{"compound": "Mn-for-Si substitution at the (011) twin boundary of C54-TiSi2", "system": "0.88 solute atoms per nm², with a the shortest axis and c the longest", "method": "RPBE", "remark": "not checked against measurements", "segregation energy from the same sort of site in bulk TiSi2 (negative if bound) (most stable site) [eV]": -0.42}